| Crystal | System | Theory | Remark | Result |
|---|---|---|---|---|
| amorphous HfO2 with 6.7 OH per nm² | C atom (bonded to 3 H and C) of intact adsorbed BuOH, coverage 0.84 per nm² | r2SCAN+rVV10 | one small patch, and a learned potential made the glass | C–H bond length 1.09 Å; d(C–C) 1.52 Å; height above the topmost non-hydrogen atom of the adsorbate-free surface -0.7 Å |
| amorphous InGaZnO$_{4}$ surface with OH at an areal density of 6.9 nm⁻² | C atom (in C10H14InO4; bonded to H and 2 C; one of 2 alike) of the adsorbed product of the step O-H* + In(acac)3 → O-In(acac)2* + Hacac, at a coverage of 0.86/nm² | r2SCAN+rVV10 | one small patch, and a learned potential made the glass; the surface is metastable, as it has a lower form; the product may have lower forms | C–H bond length 1.08 Å; d(C–C) 1.40 Å; height above the topmost non-hydrogen atom of the adsorbate-free surface 1.0 Å |
| α-cristobalite SiO$_{2}$(101) slab terminated by 2.4 Me3SiO and 2.4 OH groups per nm² of surface | surface C atom (bonded to 2 H and Si, and to C of the adsorbate; 0.3 Å below the adsorbate-free surface's top heavy atom) beside reacted CF2 (turned into CHF2 (with H from the slab, on C)), at a coverage of 0.61/nm² | r2SCAN+rVV10 | one of several forms of this termination; other products may be lower | C–H bond length 1.09 Å; C–Si bond length 1.89 Å; C–C bond distance to the adsorbed species 1.50 Å |
| Si0.5Ge0.5(100)-(2×1), with one H on each dimer atom | C atom (in C5H9N2, which has no bond to the surface; bonded to H and 2 N) of reacted 1,3-dimethylimidazol-2-ylidene (turned into C5H9N2 (with H from the slab, with no bond to the surface)), coverage 0.82 per nm² | r2SCAN+rVV10 | one random arrangement of the alloy; other products may be lower | C–H bond length 1.08 Å; shortest C–N bond length 1.38 Å; longest C–N bond length 1.39 Å; height above the topmost non-hydrogen atom of the adsorbate-free surface 2.6 Å |